Simulation summary

WBSe3 [P-3m1] | GLLB-SC | theoretical GLLB-SC direct–fundamental gap difference: 0.26 eV
chalcopyrite InAgS2 [I-42d] | GLLB-SC | theoretical GLLB-SC direct–fundamental gap difference: 0.00 eV
Tl2Sb2O9P2 [P21/c] | GLLB-SC | theoretical GLLB-SC direct–fundamental gap difference: 0.14 eV
Ga2PSe [P63mc] | GLLB-SC | theoretical GLLB-SC direct–fundamental gap difference: 0.00 eV
cubic V2ZrO7 [Pa-3] | GLLB-SC | theoretical GLLB-SC direct–fundamental gap difference: 0.02 eV
wurtzite AlSb [P63mc] | GLLB-SC | theoretical GLLB-SC direct–fundamental gap difference: 0.00 eV
InAgSeS [I212121] | GLLB-SC | theoretical GLLB-SC direct–fundamental gap difference: 0.00 eV
Sn2InSbO8 [Immm] | GLLB-SC | theoretical GLLB-SC direct–fundamental gap difference: 0.00 eV
Rh2O3 [R-3c] | GLLB-SC | theoretical GLLB-SC direct–fundamental gap difference: 0.21 eV